The (0001) surface of Ta-Mo compound Ta<sub>3</sub>Mo<sub>4</sub> in R-3m (13.0 Å film) was studied in DFT (r2SCAN), where its work function equals 3.9 eV. The (001) surface of Pt-Pd compound PtPd<sub>8</sub> in I4/mmm (7.8 Å film) was studied in BEEF-vdW, where its work function equals 5.4 eV.